| formula | symmetry | functional | remark | BSE absorption cross-section at the first Be K-edge peak [Mb] |
|---|---|---|---|---|
| BeP2 | #15 | the Bethe-Salpeter equation for an X-ray absorption spectrum (on r2SCAN's bands) | at one of Be's 2 sites | 3.90 |
| Cu2BeSnS4 | I-4 | the Bethe-Salpeter equation for an X-ray absorption spectrum (on r2SCAN's bands) | - | 8.40 |